Q: What does DFT (LDA) give for IrCuAl4 (I422)?
A: The calculated band-gap energy is 0.00 eV.

Task: estimate the DFT-PBEsol result for Ge7Sn (Cm).
Answer: mean atomic volume 24.2 Å3/atom

Q: What does DFT (LDA) give for Sn2GeSi (P-4m2) (remark: without LO-TO splitting)?
A: The highest-frequency Γ mode without LO–TO splitting is 347 1/cm.

Task: estimate the GFN1-xTB (tight binding) result for ZrGeSi4N8 (Pm) (-1.2% biaxial strain in the (001) plane) (remark: doubtful).
Answer: electron effective mass 3.45 mₑ